First-principles data

LDA against the same mixture gives the Li-Ca-Pd compound LiCa2Pd2 [Immm] (compare: mixture) an energy in LDA above the mixture of its competing phases of -24 meV per atom. LDA against the same mixture gives Th5SbTe4 [I4/m] (compare: mixture) an energy in LDA above the mixture of its competing phases of 80 meV per atom. LDA against the same mixture gives BaRu2Sb2 [I4/mmm] (compare: mixture) an energy in LDA above the mixture of its competing phases of 59 meV per atom. LDA against the same mixture gives CaBeGe (calcium beryllium germanide) [P4/nmm] (compare: mixture) an energy in LDA above the mixture of its competing phases of 53 meV per atom. LDA against the same mixture gives Cu2Li3SbO6 [C2/m] (compare: mixture) an energy in LDA above the mixture of its competing phases of 70 meV per atom. LDA against the same mixture gives Ca3GaN (calcium gallium nitride) [Pm-3m] (compare: mixture) an energy in LDA above the mixture of its competing phases of 50 meV per atom. LDA against the same mixture predicts that Li5NdB16O28 [P1] (compare: mixture) has an energy in LDA above the mixture of its competing phases of 42 meV per atom. LDA against the same mixture gives Heusler BiPd2Dy (compare: mixture) an energy in LDA above the mixture of its competing phases of 102 meV per atom. LDA against the same mixture gives the Li-Pt-Ga compound LiPtGa2 [Fm-3m] (compare: mixture) an energy in LDA above the mixture of its competing phases of -2 meV per atom. LDA against the same mixture gives LiV2ReO9 (lithium vanadium rhenium oxide) [P4/n] (compare: mixture) an energy in LDA above the mixture of its competing phases of 39 meV per atom. LDA against the same mixture predicts that Hf2PdH2 (hafnium palladium hydride) [I4/mmm] (compare: mixture) has an energy in LDA above the mixture of its competing phases of 19 meV per atom. LDA against the same mixture gives MgTiO5PF [P212121] (compare: mixture) an energy in LDA above the mixture of its competing phases of 61 meV per atom. LDA against the same mixture gives CuZr3Te6 (copper zirconium telluride) [P31m] (compare: mixture) an energy in LDA above the mixture of its competing phases of 23 meV per atom. LDA against the same mixture gives the Fe-Ru-Al compound Fe2RuAl [F-43m] (compare: mixture) an energy in LDA above the mixture of its competing phases of 203 meV per atom.